Crystal  Space group  System  Method  Remark  Result
clean TiN(100)  -  C atom (bonded to N and 4 Ti of the surface) of reacted CF (split into C (on N and Ti) and F (on Ti)), coverage 0.86 × 10¹⁴ cm⁻²  PBEsol ΔSCF on r2SCAN+rVV10 geometries  not checked against measurements; other products may be lower  C 1s BE shift from C with 4 bonded H neighbors in CH₄ vapor (WF of the adsorbate-free surface added) -4.40 eV
ζ-Nb₂O₅  -  K_Nb center  HSE06  the host's gap is unsure  (−1/−2) defect level above the top of the valence band 1.94 eV; (−1/−2) defect level below the bottom of the conduction band 2.14 eV; (−2/−4) defect level above the top of the valence band 2.16 eV; (−2/−4) defect level below the bottom of the conduction band 1.92 eV
rutile TiO₂  No. 136  Ru_Ti center, charge +2, spin 1, about C2 symmetry, nucleus: O with 3 Ti at 1.93 to 1.99 Å, 3.98 Å from the atom with the most spin, mean of 2 alike  DD-PBE0 on HSE06 geometries  -  isotropic hyperfine interaction with the oxygen-17 nucleus -0.51 MHz; axial component of the ¹⁷O hyperfine tensor, (A∥ − A_iso)/2 -0.54 MHz; ¹⁷O NQCC 1.46 MHz; spin density integrated over the atom's Voronoi cell 0.005 electrons
zircon (ZrSiO₄)  -  P_Si center, total magnetic moment 1 μB for q = -2 and 0 μB for q = -3, metastable configuration at q = -3  HISS  one charge is never the lowest (negative U); a lower electronic state was found; such values missed their lab check  E(q = -2, R_eq of q = -3) − E(q = -2, R_eq of q = -2) 1.40 eV; mean number of phonons emitted (Huang–Rhys factor) on relaxing in charge state -2 from the charge -3 geometry 30; ħω_eff, charge state q = -2, along the -2/-3 configuration coordinate 42 meV; E(q = -3, R_eq of q = -2) − E(q = -3, R_eq of q = -3) 1.35 eV; mean number of phonons emitted (Huang–Rhys factor) on relaxing in charge state -3 from the charge -2 geometry 31; ħω_eff, charge state q = -3, along the -2/-3 configuration coordinate 37 meV
cubic Mo₃Si  No. 223  Be diffusion via vacancies, substituting for Mo, as a complex with a vacant Mo site  RPBE on r2SCAN geometries  the same calculation in r2SCAN missed its lab check; an upper bound  activation energy of diffusion at a fixed vacancy concentration 1.27 eV
adsorbate-free (100) surface of Si₀.₅Ge₀.₅ with p(2×2)-ordered tilted dimers  -  reacted Mo(CO)6 (split into C5MoO5 (on Ge and Si) and CO (on Si)), coverage 0.82 × 10¹⁴ cm⁻²  r2SCAN on r2SCAN+rVV10 geometries  one random arrangement of the alloy; other products may be lower  E_vac(with adsorbate) − E_vac(without adsorbate) 0.04 eV
F_i defect in amorphous Ga-Zn oxide, cation ratio Ga:Zn = 2:1  -  charge: -1, species: fluoride, F neighbors: Zn 1.87 Å, Zn 2.02 Å  r2SCAN  a learned potential made the glass  highest harmonic wavenumber of the defect with the host atoms frozen 456 cm^-1; QTAIM charge of that F atom -0.78 e
P at the Σ11 (113)[1-10] symmetric tilt grain boundary in bcc Mo  -  1.01 solute atoms per nm²  r2SCAN  this method missed its lab check  ΔE_seg of the lowest-energy segregation site vs. the most stable bulk Mo site (negative = favourable) -2.22 eV